First-principles data

| formula | space group | system | functional | result |
|---|---|---|---|---|
| Y2Mg3O6 | #160 | - | r²SCAN | computed direct band gap 2.682 eV |
| Zn2PbSrO2S2 | #156 | +2.4% [11-20] uniaxial strain | r2SCAN+rVV10 | mean atomic volume 19.2 Å3/atom |
| Ta2Cr2C3 | #12 | - | EV93 | N(E) within ~0.2 eV of E_F 0.478 states/eV per atom |
| Al2CuNiCo | #156 | at 3 gigapascals | r²SCAN | mean atomic volume 12.7 Å3/atom |
| Co2Ir4GaAl | P4/mmm | - | r2SCAN+rVV10 | mean atomic volume 13.2 Å3/atom |
| AlZnNi4Ti2 | #164 | -3.6% [1-100] uniaxial strain | HISS | N(E) within ~0.2 eV of E_F 0.540 states/eV per atom; strain energy 8.515 meV per atom; uniaxial stress (tension positive) -6.413 GPa |
| Mo2TaB2 | #127 | +1.6% equibiaxial strain in (001) | MVS | N(E) within ~0.2 eV of E_F 0.516 states/eV per atom |
| Ta4SrO11 | #182 | +1% [1-100] uniaxial strain | MACE-MPA-0 (machine-learned potential) | strain energy 0.356 meV per atom; uniaxial stress (tension positive) 0.875 GPa |